At the PBEsol level, Ru3PtAl4 (R-3m) shows a lowest zone-center optical phonon frequency (negative if imaginary) of 129.8 cm^-1.
At the MACE-MPA-0 (machine-learned potential) level, WMoCr (P4/nmm) shows a lowest zone-center optical phonon frequency (negative if imaginary) of 80.68 cm^-1.
According to PET-OMat-S (machine-learned potential), Bi3PS3 (P21/m) has a lowest zone-center optical phonon frequency (negative if imaginary) of 25.36 cm^-1.
According to PBEsol, CsVSSe₂ (P1̄) has a lowest zone-center optical phonon frequency (negative if imaginary) of 42.51 cm^-1.
At the MACE-MPA-0 (machine-learned potential) level, LaY₂Cu (P4/mmm) shows a lowest zone-center optical phonon frequency (negative if imaginary) of 54.48 cm^-1.
At the PET-OMat-S (machine-learned potential) level, WMoIrAg (Pmma) shows a lowest zone-center optical phonon frequency (negative if imaginary) of 70.57 cm^-1.
At the MACE-MPA-0+D3(BJ) (machine-learned potential) level, NbSe₂IBr (P1̄) shows a lowest zone-center optical phonon frequency (negative if imaginary) of 61.74 cm^-1.
At the MACE-MPA-0 (machine-learned potential) level, CdCo₂F₆ (P3̄1m) shows a lowest zone-center optical phonon frequency (negative if imaginary) of 103.9 cm^-1.
At the PBEsol level, Pd₂Au₃Sn₂ (C2/m) shows a lowest zone-center optical phonon frequency (negative if imaginary) of 33.02 cm^-1.
According to GAM, KBiSeTe (R3m) has a lowest zone-center optical phonon frequency (negative if imaginary) of 30.68 cm^-1.
According to MACE-MPA-0+D3(BJ) (machine-learned potential), CuBi₃O₆ (P2/m) has a lowest zone-center optical phonon frequency (negative if imaginary) of 62.88 cm^-1.
According to PBEsol, HfRhNiZn (I-4m2) has a lowest zone-center optical phonon frequency (negative if imaginary) of 135.3 cm^-1.
According to rVV10, TaSn₂PtSe₈ (Pm) has a lowest zone-center optical phonon frequency (negative if imaginary) of -62.84 cm^-1.
According to MEAM (force field), Pt₃Ni₇ (C2/m) has a lowest zone-center optical phonon frequency (negative if imaginary) of 98.72 cm^-1.
At the BEEF-vdW level, AcHO₂ (P2₁/m) shows a lowest zone-center optical phonon frequency (negative if imaginary) of 91.52 cm^-1.
At the PET-MAD-S 1.6 (machine-learned potential) level, AgCuZn2 (I-4m2) shows a lowest zone-center optical phonon frequency (negative if imaginary) of 91.44 cm^-1.
At the MACE-MPA-0 (machine-learned potential) level, Ni₃Cu₂Ga (Cmmm) shows a lowest zone-center optical phonon frequency (negative if imaginary) of 122.8 cm^-1.
At the PBEsol level, SnHgS2 (P-1) shows a lowest zone-center optical phonon frequency (negative if imaginary) of 27.25 cm^-1.
According to MACE-MPA-0 (machine-learned potential), Zn2AlNO2 (Cmc21) has a lowest zone-center optical phonon frequency (negative if imaginary) of 106.1 cm^-1.
According to MACE-MPA-0 (machine-learned potential), Y₆In₂C (Fm3̄m) has a lowest zone-center optical phonon frequency (negative if imaginary) of 34.71 cm^-1.
According to PBEsol, Nb4VMn5 (P4/mmm) has a lowest zone-center optical phonon frequency (negative if imaginary) of 58.53 cm^-1.
According to MACE-MPA-0 (machine-learned potential), Fe₃Ge₂ (R3̄m) has a lowest zone-center optical phonon frequency (negative if imaginary) of 96.92 cm^-1.
At the EAM (force field) level, Pt₃Au₂Cu₄ (C2/m) shows a lowest zone-center optical phonon frequency (negative if imaginary) of 60.28 cm^-1.
At the PBEsol level, Li2PbGeSe4 (I-42m) shows a lowest zone-center optical phonon frequency (negative if imaginary) of 16.00 cm^-1.